First-principles data

According to DFT (PBE), the silver oxide AgO (P42/mmc) (+0.8% biaxial strain in the (001) plane) has a lowest Γ-point phonon frequency excluding acoustic modes (imaginary reported as negative) of 112.5 cm-1.